First-principles data

Si0.5Ge0.5(100)-(2×1) slab with every dimer atom bonded to a single H, etch step (*Si)2(*SiH)GeH + H2O(g) → (*Si)(*SiH)GeH(OH) + *SiH (H2O breaking the Ge-Si back bond), initial first coordination shell of one Ge: H at 1.54 Å and Si at 2.40, 2.41, 2.44 Å, in-plane cell area 1.22 nm² / RPBE//r2SCAN+rVV10 (remark: not checked against measurements; one random arrangement of the alloy) / ΔE_ads before reaction (negative if bound) 0.12 eV / reaction energy referenced to the separated reactants 0.99 eV